Computed values

HSE predicts that CdHg5Te6 (P31m) (remark: doubtful: the gap is so narrow that the bands may be inverted) has an effective mass of electrons of 0.02 m_e. r²SCAN predicts that the (101) surface of Ba5Mg4In4 (C2/m) (14.1 Å film) has a surface formation energy of 0.57 J/m². r²SCAN predicts that trigonal WMoS<sub>2</sub>Te<sub>2</sub> (#164) has a computed gap between the highest occupied and lowest unoccupied levels of 0.000 eV. optB88-vdW gives Ge substituting for In in InAlBi2 (I-42d) (1 in 8) (remark: doubtful: it includes the strain energy of another functional's geometry) a ΔE<sub>sub</sub> of 0.65 eV. r²SCAN predicts that cubic MgYPt<sub>2</sub> (#225) has an average volume per atom of 18.7 Å^3/atom. GGA-PBEsol gives cubic ScNbRuRh (110) (#216) (8.9 Å thin film) an average DOS within approximately ±0.2 eV of the Fermi level of 0.674 states/eV per atom. GGA-PBEsol predicts that Cu4In2SnSb (Pm) has an average volume per atom of 17.6 Å^3/atom. GGA-PBEsol gives neutral hydrogen at an interstitial site (H<sub>i</sub>) in monoclinic silver bismuth tungstate (#12) (24 atoms per supercell) a computed largest E<sub>g</sub> near the Fermi energy of 2.065 eV and a computed gap between the highest occupied and lowest unoccupied levels of 0.288 eV. r²SCAN gives monoclinic Cd<sub>4</sub>HgS<sub>3</sub>Te<sub>2</sub> (010) (#8) (4.3 Å thin film) a surface formation energy of 0.26 J/m². r²SCAN+rVV10 gives a neutral Te vacancy in Cs3TeO4F (P-43m) (36-atom cell) a total magnetic moment per cell of 6 Bohr magnetons and a max. atomic spin moment m<sub>s</sub> of 1.432 Bohr magnetons. r²SCAN predicts that tetragonal YTiNbIr<sub>2</sub> (#119) has an average DOS within approximately ±0.2 eV of the Fermi level of 0.649 states/eV per atom. r²SCAN predicts that Nb2V2B3 (C2/m) has a bulk modulus K of 191 GPa. rVV10 predicts that a bismuth-on-gallium substitution (Bi<sub>Ga</sub>) (site 1 of 2) in γ-gallium selenide (1 in every 14 substituted) has a ΔE<sub>sub</sub> of 1.76 eV. HISS predicts that a germanium-on-zinc substitution (Ge<sub>Zn</sub>) in spinel zinc gallate (1 in every 4 substituted) has a computed largest E<sub>g</sub> near the Fermi energy of 2.375 eV and a computed gap between the highest occupied and lowest unoccupied levels of 2.263 eV. r²SCAN gives a neutral germanium antisite on the vanadium site (Ge<sub>V</sub>) (13-fold site) in trigonal V<sub>6</sub>Ge<sub>2</sub>P (#157) (27 atoms per supercell) a mean outward NN displacement Δr around the defect of 0.003 Å and a displacement d<sub>max</sub> of the most displaced host atom of 0.239 Å. GGA-PBEsol gives cubic SrTl<sub>3</sub> (111) (#221) (11.3 Å thin film) a surface formation energy of 0.49 J/m².